Simulation summary

Calculations on CaGa2Al2 (C2/m) (lattice parameters set to SrGa2Al2 values) with DFT-PBEsol (remark: doubtful) yield a DOS near E_F (about ±0.2 eV) of 0.255 states/eV per atom.

With DFT-r2SCAN, we obtain for Co2Ni (P-3m1) a DOS near E_F (about ±0.2 eV) of 0.875 states/eV per atom, a ⟨v_F⟩ of 3.556 10⁵ m/s, a DOS spin polarization near E_F of -70.02 % and a highest spin magnetic moment among all atomic sites of 1.851 Bohr magnetons.

Calculations on SiC (P-6m2) with DFT-PBE yield a DOS near E_F (about ±0.2 eV) of 0.292 states/eV per atom, a ⟨v_F⟩ of 10.75 10⁵ m/s and a ΔE relative to the WZ phase of 1296 meV atom⁻¹.

With DFT-PBE, we obtain for Ti2TaCu3 (P3m1) (at 15 GPa) a DOS near E_F (about ±0.2 eV) of 0.948 states/eV per atom.

With DFT-PBEsol, we obtain for ordered Ge0.125Sn0.875 (P-43m) (under uniaxial strain of +1.6% in the [110] direction, other dimensions fixed) a DOS near E_F (about ±0.2 eV) of 0.083 states/eV per atom, an E(ε) − E(0) of 1.591 meV atom⁻¹ and a stress along the uniaxial loading direction (positive for tension) of 1.177 GPa.

Calculations on TiTaC2 (P4/mmm) with DFT-PBEsol yield a DOS near E_F (about ±0.2 eV) of 0.297 states/eV per atom, a ⟨v_F⟩ of 6.945 10⁵ m/s, a G_Hill of 220.5 GPa, a Young's modulus (Voigt–Reuss–Hill average) of 534.4 GPa, an elastic stiffness c11 of 598.4 GPa and an elastic stiffness c12 of 202.1 GPa.

With DFT-r2SCAN, we obtain for rutile VO2 (remark: doubtful) a DOS near E_F (about ±0.2 eV) of 0.439 states/eV per atom.

Calculations on ordered W0.8Mo0.2C (Cm) (ε_[010] = -1%, uniaxial) with DFT-r2SCAN yield a DOS near E_F (about ±0.2 eV) of 0.147 states/eV per atom, an E(ε) − E(0) of 2.128 meV atom⁻¹ and a stress along the uniaxial loading direction (positive for tension) of -6.615 GPa.

With DFT (LDA), we obtain for ZnO (P42/mmc) (remark: doubtful) a DOS near E_F (about ±0.2 eV) of 0.023 states/eV per atom.

Calculations on Sr2GaAl2Ge (Pmm2) (+1.5% biaxial strain in the (100) plane) with DFT-PBEsol yield a DOS near E_F (about ±0.2 eV) of 0.358 states/eV per atom, an E(ε) − E(0) of 3.163 meV atom⁻¹ and a mean in-plane stress σ_∥ (positive = tensile) of 1.430 GPa.

With DFT-PBEsol, we obtain for VNbO4 (P-4m2) (at 4 GPa) a DOS near E_F (about ±0.2 eV) of 0.349 states/eV per atom, a DOS spin polarization near E_F of 84.22 % and a highest spin magnetic moment among all atomic sites of 1.698 Bohr magnetons.

With DFT-PBEsol, we obtain for Ba2HgCoO4 (P4/mmm) a DOS near E_F (about ±0.2 eV) of 0.358 states/eV per atom, a DOS spin polarization near E_F of -49.91 % and a highest spin magnetic moment among all atomic sites of 1.627 Bohr magnetons.

Calculations on CoZnOS (P3m1) (biaxially strained by -1.2% in the (0001) plane) with DFT-PBE yield a DOS near E_F (about ±0.2 eV) of 0.351 states/eV per atom, a ⟨v_F⟩ of 1.820 10⁵ m/s, a DOS spin polarization near E_F of -72.50 % and a highest spin magnetic moment among all atomic sites of 2.534 Bohr magnetons.

With DFT-PBEsol, we obtain for AgCo2Sn (Pmm2) a DOS near E_F (about ±0.2 eV) of 1.322 states/eV per atom, a DOS spin polarization near E_F of -64.48 % and a highest spin magnetic moment among all atomic sites of 1.328 Bohr magnetons.

Calculations on MnFe3Pd2Ni2 (P4mm) with DFT-PBEsol yield a DOS near E_F (about ±0.2 eV) of 0.783 states/eV per atom, a DOS spin polarization near E_F of -58.24 % and a highest spin magnetic moment among all atomic sites of 3.467 Bohr magnetons.

With WC, we obtain for CaIn2Si2 (P4mm) (+2% biaxial strain in the (001) plane, other dimensions held) a DOS near E_F (about ±0.2 eV) of 0.212 states/eV per atom.

With DFT (LDA), we obtain for Al2V3Mo3 (Pmm2) a DOS near E_F (about ±0.2 eV) of 1.019 states/eV per atom.

Calculations on TaVMoC2 (R3m) (+3% uniaxial strain along [1-100]) with DFT-r2SCAN yield a DOS near E_F (about ±0.2 eV) of 0.626 states/eV per atom, an E(ε) − E(0) of 10.70 meV atom⁻¹ and a stress along the uniaxial loading direction (positive for tension) of 10.13 GPa.

Calculations on B27-TiB (biaxially strained by -1.6% in the (001) plane) with AM05 yield a DOS near E_F (about ±0.2 eV) of 0.494 states/eV per atom.

With PBE+D3(BJ), we obtain for SbTaH8 (Pmmm) a DOS near E_F (about ±0.2 eV) of 0.248 states/eV per atom.

With DFT-PBE, we obtain for CaCuP (P63/mmc) (remark: doubtful) a DOS near E_F (about ±0.2 eV) of 0.071 states/eV per atom.

With rSCAN, we obtain for TiCo (P-6m2) a DOS near E_F (about ±0.2 eV) of 1.288 states/eV per atom and a ⟨v_F⟩ of 2.325 10⁵ m/s.

Calculations on Pt5RuGe2Si (Pm) (biaxially strained by -2% in the (100) plane) with DFT-PBE yield a DOS near E_F (about ±0.2 eV) of 0.569 states/eV per atom, an E(ε) − E(0) of 6.507 meV atom⁻¹ and a mean in-plane stress σ_∥ (positive = tensile) of -3.272 GPa.

With DFT-PBEsol, we obtain for Hf3VC2N2 (R3m) a DOS near E_F (about ±0.2 eV) of 0.328 states/eV per atom.